{"formula": "tetrataenite (FeNi)", "case": "ε_[100] = +0.5%, uniaxial", "xc": "EAM (force field)", "strain energy [meV/atom]": 0.181, "uniaxial stress (tension positive) [GPa]": 1.104}
{"formula": "SnGeS3Se", "sg": "Ima2", "case": "-1.5% isotropic strain within the (001) plane", "xc": "PET-OMAD-S (machine-learned potential)", "strain energy [meV/atom]": 2.844, "direction-averaged in-plane stress σip (positive for tension) [GPa]": -1.426}